Computed values

[r2SCAN+rVV10] initially clean Ge(100)-p(2×2) with buckled dimers after adsorption of 3.1 HF molecules per nm², 1.28 nm² surface cell (remark: this method missed its lab check on level shifts): shift of the vacuum level from the unmodified surface (against the potential deep in the slab) = 0.98 eV
[r2SCAN+rVV10] a rearranged form of bare β-Ga2O3(010), after adsorbing 5.1 HBr per nm², 1.37 nm² cell (remark: a rebuilt layer, which a real surface needn't reach): shift of the vacuum level from the unmodified surface (against the potential deep in the slab) = -0.46 eV